First-principles data

gaseous RhBr, name: rhodium monobromide
functional: r2SCAN-D4//ωB97X-D3(BJ)
remark: not checked against measurements
vertical first electron affinity: 1.61 eV
AEA: 1.68 eV
vertical detachment energy (VDE) of the anion: 1.69 eV

BuNH2 adsorbed on bare α-MoO3(010), coverage 0.77 per nm², intact
functional: RPBE-D3//r2SCAN+rVV10
E_ads (negative for stable adsorption): -0.48 eV

reaction CH3C(CH2)C(CH3)CH2O* → dmbd* + O* on Ru(10-15), dmbd: 2,3-dimethylbutadiene
functional: harmonic transition-state theory on RPBE//rev-vdW-DF2
log₁₀ of the forward rate constant kf (s⁻¹) at 200 °C: 3.9
log₁₀ of the forward rate constant kf (s⁻¹) at 300 °C: 5.5
log₁₀ of the forward rate constant kf (s⁻¹) at 400 °C: 6.7
log10 of the reverse rate coefficient in s⁻¹ per surface site at 300 °C, for unit coverages of the reacting species: -5.8

Ir(CH3NC(CH3)NCH2)/IrAl(110) (Al/Ir termination)
functional: r2SCAN+rVV10//rev-vdW-DF2
remark: the same calculation in rev-vdW-DF2 missed its lab check
E_f (vs. Ir(s), CH4(g), NH3(g), H2(g)): 5.41 eV

the gas-phase reaction Nb(nPr)F4 → NbF4 + nPr
functional: a collision-limit estimate on ωB97M(2)//PBE0-D3(BJ)
remark: not checked against measurements
log10 of an upper bound on the high-pressure rate constant in s⁻¹ at 200 °C: -4.9
log10 of an upper bound on the high-pressure rate constant in s⁻¹ at 300 °C: -0.5
log10 of an upper bound on the high-pressure rate constant in s⁻¹ at 400 °C: 2.5

gallium zinc oxide (amorphous, 2 Ga per 1 Zn), O atom (bonded to 3 Ga; to 3 Ga and 1 Zn without the defect; 3.17 Å from the defect) at interstitial H (charge -1; as H on metal; nearest metals Zn at 1.7 Å, Zn at 1.8 Å, Zn at 1.9 Å, Ga at 3.1 Å and Ga at 3.5 Å)
functional: HSE06 on r2SCAN geometries
remark: such values missed their lab check; a learned potential made the glass; usually not the lowest form at this charge; includes a lasting rearrangement of the glass; the sign means little, as η is near 1
¹⁷O C_Q: -4.40 MHz

Si2Cl6/C54-TiSi2(111) (Si-terminated)
functional: rev-vdW-DF2
ΔE_ZPE upon adsorption: 0.02 eV
net QTAIM charge on the adsorbate: -0.08 e
ΔWF on adsorption, 1.36 nm² per adsorbate: -0.04 eV
highest adsorbate normal-mode frequency (harmonic approximation): 581 cm-1

gaseous MoOBr2⁻, doublet, anion of: dibromooxomolybdenum
functional: ωB97M-V//ωB97X-D3(BJ)
ΔEel(doublet → quartet): 0.27 eV

zinc blende Si0.5Ge0.5, missing Ge atom next to a F interstitial defect, an ordered alloy, charge -2, spin 1/2, about Cs symmetry, nucleus: Si with 4 Ge at 2.40 Å, 6.13 Å from the atom with the most spin, mean of 2 alike
functional: DD-PBE0 on HSE06 geometries
Voronoi spin population of the atom: 0.012 electrons

amorphous C96H54 (a-C:H, [H] = 36 at.%), one He atom, at one cell's lowest site, centred 2.77 Å from the nearest atom of the undisturbed glass, closest contact He to H 2.77 Å
functional: PBE0-D3(BJ) on r2SCAN+rVV10 geometries
remark: not checked against measurements; the glass is a bond-switching model
solution energy (relative to the free gas, negative if bound): -0.05 eV

loss of one H atom from adsorbed CH3N(CH)CH3 to the Al/Rh-terminated RhAl(110) surface, leaving CH3N(C)CH3* and H*
functional: r2SCAN+rVV10//rev-vdW-DF2
remark: the same calculation in rev-vdW-DF2 missed its lab check
forward activation barrier from the adsorbed reactant: 0.42 eV

orthorhombic Hf0.5Zr0.5O2(100) on amorphous SiO2, Hf atom (bonded to 6 O at 1.99 to 2.30 Å and 1 Hf at 3.52 Å; 2.1 Å from the defect's centre; 4.0 Å into the orthorhombic Hf0.5Zr0.5O2 from the interface) at an O vacancy (charge -2; 5.7 Å into the orthorhombic Hf0.5Zr0.5O2 from the interface) in a stack
functional: HSE06 hybrid DFT
remark: one small model of the interface; the alloy is an ordered stand-in
net charge on Hf from ground-state IAO population analysis: 1.24 e